Simulation summary

At the PBEsol level, InGaAs2 (P3m1) (-1.6% biaxial strain in the (0001) plane) shows an E(ε) − E(0) of 5.467 meV per atom and an avg. in-plane stress (+ = tension) of -2.209 GPa. According to r2SCAN, K2GeF6 (P-3m1, no. 164) (ε_[0001] = +0.5%, uniaxial) has an E(ε) − E(0) of -0.045 meV per atom and a tension-positive uniaxial stress of 0.253 GPa. According to SevenNet-l3i5 (machine-learned potential), Ruddlesden–Popper Sr4V3O10 (under biaxial strain of -1% in the (001) plane) has an E(ε) − E(0) of 1.095 meV per atom and an avg. in-plane stress (+ = tension) of -1.260 GPa. According to r2SCAN, Ba2SrTi3O9 (Cmmm, no. 65) (ε_[100] = -1.2%, uniaxial) has a unit cell dimension a of 5.551 angstrom, a length of lattice vector b of 16.87 angstrom, a lattice parameter c of 3.982 angstrom, a mass per unit volume of 5.787 g/cm^3, an average nearest-neighbor distance ⟨dNN⟩ of 2.135 angstrom and a distance from barium to the closest atom in its first coordination shell of 2.776 angstrom. At the PET-OMat-S (machine-learned potential) level, CrMoN2 (P3m1) shows a softest optical mode frequency at q = 0 (negative if unstable) of -75.45 1/cm. At the revPBE level, a 2D sheet of TiSSe (+2.4% in-plane uniaxial strain perpendicular to the shortest lattice vector) (remark: doubtful) shows a N(E) within ~0.2 eV of EF of 0.139 states/eV per atom. At the CHGNet 0.3.0+D3(BJ) (machine-learned potential) level, Ba2TiSnO6 (P4/mmm, no. 123) shows a V/N of 13.7 Å3/atom. According to r2SCAN, CuPt-ordered InAlP2 (R3m, no. 160) (remark: doubtful: it includes the strain energy of another functional's geometry) has a formation energy per atom of -0.54 eV per atom.